silicon (100) surface, initially bare with p(2×2) buckled dimers, with 6.8 × 10¹⁴ Cl atoms/cm² adsorbed, reaction 1/2 Cl2(g) → Cl(surface), lateral cell area of 1.18 nm² by r2SCAN+rVV10 (remark: this method missed its lab check on metals) → mean reaction energy (from zero up to this coverage) -2.85 eV, mean reaction energy (from 5.1 per nm² up to this coverage) -2.87 eV
surface of amorphous HfO₂, initially clean, on which O atoms at an areal density of 7.5 nm⁻² have each been replaced with 2 F, reaction O(surface) + F2(g) → 2 F(surface) + 1/2 O2(g), lateral cell area of 1.20 nm² by HSE06//r2SCAN+rVV10 (remark: not checked against measurements; a rebuilt layer, which a real surface needn't reach; one patch of a glass that a learned potential made; the slab may be too thin) → mean reaction energy (from zero up to this coverage) -4.89 eV
initially bare RuAl(110), after adsorbing 16.0 H per nm², reaction 1/2 H2(g) → H(surface), 1.00 nm² cell by rev-vdW-DF2//r2SCAN+rVV10 (remark: r2SCAN+rVV10 missed its lab check; r2SCAN+rVV10's magnetism here may be an artefact) → mean reaction energy (from zero up to this coverage) -0.53 eV, mean reaction energy (from 12.0 per nm² up to this coverage) -0.35 eV
α-cristobalite SiO₂(101) with 4.9 Q3 silanols per nm² before adsorption, after taking up 4.9 HCl per nm², reaction HCl(g) → HCl(surface, split or whole), lateral cell area of 1.63 nm² by r2SCAN+rVV10 (remark: not checked against measurements) → mean reaction energy (from zero up to this coverage) -0.54 eV, mean reaction energy (from 3.7 per nm² up to this coverage) -0.56 eV
GaAs(110) surface carrying 17.7 adsorbed chlorine atoms per nm², with no adsorbates beforehand, reaction 1/2 Cl2(g) → Cl(surface), lateral cell area of 1.35 nm² by rev-vdW-DF2//r2SCAN+rVV10 (remark: r2SCAN+rVV10 missed its lab check on metals; a rebuilt layer, which a real surface needn't reach) → mean reaction energy (from zero up to this coverage) -1.39 eV, mean reaction energy (from 13.3 per nm² up to this coverage) -1.16 eV
Si₀.₅Ge₀.₅(100)-(2×1) with one H per dimer atom, after adsorption of 0.8 HCl per nm², reaction HCl(g) → HCl(surface, split or whole), lateral cell area of 1.23 nm² by RPA@PBEsol//r2SCAN+rVV10 (remark: r2SCAN+rVV10 missed its lab check on metals; a rebuilt layer, which a real surface needn't reach; one random arrangement of the alloy) → mean reaction energy (from zero up to this coverage) -0.83 eV
initially clean α-Al₂O₃(0001) surface with 5.1 O atoms per nm² each replaced by 2 Cl, reaction O(surface) + Cl2(g) → 2 Cl(surface) + 1/2 O2(g), lateral cell area of 1.37 nm² by rev-vdW-DF2//r2SCAN+rVV10 (remark: not checked against measurements; a rebuilt layer, which a real surface needn't reach) → mean reaction energy (from zero up to this coverage) -0.15 eV
S-covered Ni(100) at a coverage of 12.5 S atoms/nm², starting from the clean surface, reaction H2S(g) → S(surface) + H2(g), lateral cell area of 0.96 nm² by rev-vdW-DF2//r2SCAN+rVV10 (remark: r2SCAN+rVV10 missed its lab check; a rebuilt layer, which a real surface needn't reach; its electronic state is in doubt; this coverage is unstable against its neighbours, or a lower structure was missed) → mean reaction energy (from zero up to this coverage) -1.66 eV
initially bare Ge(100), with buckled dimers (p(2×2)), after adsorbing 3.1 O per nm², reaction O(g) → O(surface), 1.28 nm² cell by RPBE//r2SCAN+rVV10 (remark: r2SCAN+rVV10 missed its lab check on metals; a rebuilt layer, which a real surface needn't reach) → mean reaction energy (from zero up to this coverage) -5.14 eV
initially bare W(110), after adsorbing 28.3 O per nm², reaction H2O(g) → O(surface) + H2(g), 0.85 nm² cell by RPBE//r2SCAN+rVV10 (remark: r2SCAN+rVV10 missed its lab check; a rebuilt layer, which a real surface needn't reach) → mean reaction energy (from zero up to this coverage) -0.54 eV
initially bare monoclinic ZrO2(-111), after replacing 6.8 O per nm² by 2 Cl each, reaction O(surface) + 2 HCl(g) → 2 Cl(surface) + H2O(g), 1.33 nm² cell by RPBE//r2SCAN+rVV10 (remark: not checked against measurements; a rebuilt layer, which a real surface needn't reach) → mean reaction energy (from zero up to this coverage) -0.31 eV, mean reaction energy (from 5.3 per nm² up to this coverage) 0.28 eV
(0001) surface of ruthenium with a quarter monolayer of oxygen in a (2×2) array of hcp hollows, following uptake of 4.0 chlorine atoms per square nanometer, reaction 1/2 Cl2(g) → Cl(surface), lateral cell area of 1.01 nm² by RPBE//r2SCAN+rVV10 (remark: r2SCAN+rVV10 missed its lab check; a rebuilt layer, which a real surface needn't reach) → mean reaction energy (from zero up to this coverage) -1.56 eV